Formula & Symmetry & Case & Functional & Remark & Result \\
\hline
wurtzite GaP & - & +3.6% biaxial strain in the (10-10) plane, other dimensions held & DFT-r2SCAN & - & mean distance to the nearest neighbour 2.390 Å; shortest distance from P to its first shell of neighbours 2.390 Å; longest distance from P to its first shell of neighbours 2.445 Å \\
O$_2$Sr & Pna2$_1$, orthorhombic & - & CAM-B3LYP & - & highest zone-centre vibration of the computed cell 945.1 cm⁻¹ \\
Ti2PtAuIn2 & P-6m2 & - & MACE-MPA-0 (machine-learned potential) & without LO-TO splitting & highest zone-center phonon frequency 194 cm-1 \\
Hg$_3$Mg$_2$PbSe$_3$Te$_3$ & Cm, monoclinic & - & DFT-r2SCAN & - & calculated band gap 0.8 eV \\
HfZrC & P3m1 & - & DFT-r2SCAN & - & lowest optical phonon at the zone centre (negative if imaginary) 152.8 cm⁻¹; resistivity from phonons at 300 K (in the basal plane) 20.52 μΩ cm; resistivity from phonons at 300 K (along c) 47.01 μΩ cm; electron-phonon coupling constant λ 0.299; electrons' mean free path at 300 K 6.760 nm \\
Cl$_6$Cs$_2$IrNa & Fm-3m, cubic & +0.8% uniaxial strain along [110] & DFT-PBEsol & - & lowest optical phonon at the zone centre (negative if imaginary) 44.18 cm⁻¹; mean electronic relative permittivity 3.336; long-wavelength refractive index (mean over directions) 1.826 \\
Al$_2$AsIn$_2$P$_3$ & R3m, rhombohedral & - & DFT-PBEsol & - & volume 23 Å³/atom \\
N$_2$TaZn & P4/mmm, tetragonal & on the lattice of MgTaN2 & DFT-PBEsol & - & resistivity times mean free path, ρλ (in the basal plane) 10.41 10⁻¹⁶ Ω m²; resistivity times mean free path, ρλ (along c) 12.35 10⁻¹⁶ Ω m² \\